Simulation summary

1. AgSbTe2 [R-3m]: PBEsol DOS within ~0.2 eV of EF 0.277 states/eV per atom, average band velocity magnitude at EF 7.158 10⁵ m/s, Drude ħω_p (rms average over x, y and z) 3.982 eV, Drude ħω_p (ab-plane component) 3.936 eV, ħω_p,c 4.072 eV, bulk resistivity × MFP, directional mean 23.04 10⁻¹⁶ Ω m²
2. Na6GeS [P-6m2]: r2SCAN DOS within ~0.2 eV of EF 0.229 states/eV per atom